Calculated properties

When a surface Mo atom (bonded to 10 Mo, and to S of the adsorbate; 0.1 Å above the adsorbate-free surface's top heavy atom; one of 2 alike) beside intact adsorbed HexSH on bare Mo(110) slab (θ = 0.89 nm⁻²) is calculated with r2SCAN on r2SCAN+rVV10 geometries (remark: at best metastable, as a reacted form is lower), the Bader charge of Mo (ground state) is 0.12 e and the Bader charge of Mo (with the core hole, counting its charge) is -0.33 e.